MoRu6Co3 (P3m1, no. 156), Au dopant on a Ru site (Au_{Ru}) (site 4 of 6), Au doping level: 16.7% by OFR2 -> N(E) within ~0.4 eV of EF 1.038 states/eV per atom, spin polarisation near the Fermi level -10.01 %, total spin moment ms of the cell 4.097 μB, maximum site-projected spin moment 1.501 μB